| crystal | case | theory | remark | shortest bond length Zn-O [Å] | longest bond length Zn-O [Å] |
|---|---|---|---|---|---|
| hydroxyl-covered wurtzite-type ZnO(0001) bearing 5.6 bridge-bonded OH groups per square nanometer | surface Zn atom (bonded to 4 O; 1.3 Å below the adsorbate-free surface's top heavy atom) beside the adsorbed product of the step O-H* + GaCl3 → O-GaCl2* + HCl, surface concentration Γ = 0.92 nm⁻² | r2SCAN+rVV10 | the slab has an unscreened polarization field; the product may have lower forms | 1.97 | 2.10 |